Simulation summary

melt-quenched amorphous InGaZnO₄ (quench rate 3 K/ps), O atom (bonded to 1 In, 2 Ga and 1 Zn; to 1 In, 1 Ga and 1 Zn without the defect; 3.60 Å from the defect) at an O vacancy holding one H (charge -1; as H on metal; the missing O was bonded to 1 In, 1 Ga and 2 Zn; nearest metals Zn at 1.6 Å, Zn at 1.9 Å, Ga at 2.2 Å, In at 2.6 Å and Ga at 3.0 Å) by HSE06 on r2SCAN geometries (remark: such values missed their lab check; a learned potential made the glass; metals trap two of the electrons, and in HSE06 such forms are almost never as stable as charge +1) -> quadrupole coupling C_Q of ¹⁷O -2.22 MHz
gas-phase reaction AlH2(NEt2) → AlH2 + NEt2 by a collision-limit estimate on ωB97M-V//PBE0-D3(BJ) (remark: not checked against measurements) -> log10 of an upper bound on the high-pressure rate constant in s⁻¹ (200 °C) -24.9, log10 of an upper bound on the high-pressure rate constant in s⁻¹ (300 °C) -17.3, log10 of an upper bound on the high-pressure rate constant in s⁻¹ (400 °C) -11.9
Mg at the Σ3 (110) twist grain boundary in bcc Mo, one solute atom per 0.84 nm² by r2SCAN (remark: only its sign was checked against measurements) -> Rice-Wang change in the work of separation per solute atom (negative if embrittling) (solute at its most stable site on either fracture surface) -1.31 eV, change in the work of separation per area (solute at its most stable site on either fracture surface) -0.25 J/m²
Y (single atom) / free-standing pristine 1L 1T-PtSe₂, adsorption site, 48-atom periodic sheet by HSE06+rVV10 on r2SCAN+rVV10 geometries -> highest filled level relative to the vacuum (on the atom's side) -5.04 eV, lowest empty level relative to the vacuum (on the atom's side) -4.21 eV
a-InZnO (In:Zn = 5:1), O atom (neighbours Zn at 2.03 Å (which has 4 O), In at 2.10 Å (5 O), In at 2.13 Å (6 O), Zn at 2.19 Å (5 O); H at 2.18 Å; 2.18 Å from the defect) at interstitial H (charge 0; as H on metal; nearest metals Zn at 1.9 Å, Zn at 2.8 Å, Zn at 3.0 Å, In at 3.0 Å and In at 3.1 Å) by r2SCAN (remark: a learned potential made the glass; this form is never the stable one in HSE06) -> isotropic ¹⁷O hyperfine coupling -80.0 MHz, principal ¹⁷O hyperfine value (smallest in size) -58.0 MHz, principal ¹⁷O hyperfine value (middle in size) -58.0 MHz, principal ¹⁷O hyperfine value (largest in size) -124 MHz
OH-terminated amorphous SiO₂ (4.1 OH nm⁻²), reaction O-H* + MoCl5 → O-MoCl4* + HCl at a full inhibitor layer of trimethoxy(phenyl)silane (bound by SiPh(OMe)3 + H* → SiC8H11O2* + CH4O; 2.1 per nm²), less one molecule per cell,, 1.45 nm² supercell, gas pressure 10 Pa by transition-state theory on rev-vdW-DF2//r2SCAN+rVV10 (remark: not checked against measurements; one patch of a glass that a learned potential made; the reference layer relaxed to a lower form; the slab has a lower form; with estimated vibrations) -> log10 of the net rate per site in s⁻¹, ignoring competing reactions (250 °C) -2.0, log10 of the net rate per site in s⁻¹, ignoring competing reactions (400 °C) -1.7, log10 of the net rate per site in s⁻¹, ignoring competing reactions (550 °C) -1.5
the gas-phase reaction TaF4(NEtMe) → TaF4(NHMe) + C2H4 by PBE0-D3(BJ) (remark: not checked against measurements) -> reaction enthalpy at 298 K 90.5 kJ/mol, reaction entropy at 298 K and 1 bar 157 J/(mol K)
amorphous Si₃N₄ surface with 4.3 NH₂ nm⁻² and 4.3 NH nm⁻², full inhibitor layer of benzenethiol (bound by PhSH + NH2* → C6H5S* + NH3), grafting density 3.4 molecules/nm², 1.16 nm² simulation cell by rev-vdW-DF2//r2SCAN+rVV10 (remark: r2SCAN+rVV10 missed its lab check on layers' densities and losses; one patch of a glass that a learned potential made; the slab has a lower form; this layer may not form) -> mean reaction energy per molecule -0.24 eV, reaction energy of putting back the most weakly held molecule -0.03 eV